the reaction CN* → C* + N* on Al/Ir-terminated IrAl(110) / rev-vdW-DF2 (remark: this method missed its lab check) / activation barrier from the adsorbed reactant: 2.47 eV
reaction Mo(PhEt)2* → Mo(cyclo[C(CHCH3)CHCHCHCHCH])(PhEt)* + H* on Mo(110) precovered with 4.6 CN per nm², 1.75 nm² cell, PhEt: ethylbenzene / rev-vdW-DF2 (remark: this method missed its lab check on clean surfaces' barriers) / activation barrier from the adsorbed reactant: 0.53 eV / reverse activation barrier from the separately adsorbed products: 1.04 eV
reaction Ru(CH3C(O)CHC(CH2)O)(acac)(CO)2* → Ru(acac)(CO)2* + CH3C(O)CHC(CH2)O* on Ru(10-15), acac: acetylacetonate / optB88-vdW//rev-vdW-DF2 (remark: the same calculation in rev-vdW-DF2 missed its lab check; the barrier may be far too high, as the path may not begin at the reactant's lowest pose) / activation barrier from the adsorbed reactant: 0.42 eV
WO2F(a) → WOF(a) + O(a) on the W(110) facet / RPBE//rev-vdW-DF2 / activation barrier from the adsorbed reactant: 0.03 eV
the reaction CH2* → CH* + H* on Ir(111) / optB88-vdW//rev-vdW-DF2 (remark: the same calculation in rev-vdW-DF2 missed its lab check; the saddle is mainly another motion than the bond's breaking) / activation barrier from the adsorbed reactant: 0.11 eV
H atom transfer from adsorbed CH3CCH to the Si-terminated NbSi2(10-12) surface, leaving CH3CC* / r2SCAN+rVV10//rev-vdW-DF2 (remark: the same calculation in rev-vdW-DF2 missed its lab check) / activation barrier from the adsorbed reactant: 1.32 eV / energy of the transition state relative to the gas-phase reactant: -1.50 eV
H atom transfer from adsorbed CH3CHCH2 to the Al-terminated Al3Ti(110) surface, leaving CH3CHCH* / r2SCAN+rVV10//rev-vdW-DF2 (remark: the same calculation in rev-vdW-DF2 missed its lab check) / activation barrier from the adsorbed reactant: 0.86 eV / energy of the transition state relative to the gas-phase reactant: 0.43 eV
decomposition of adsorbed OH to H and O adatoms over Ru/Si-terminated RuSi(110) (CsCl prototype) / r2SCAN+rVV10//rev-vdW-DF2 (remark: the same calculation in rev-vdW-DF2 missed its lab check) / activation barrier from the adsorbed reactant: 1.14 eV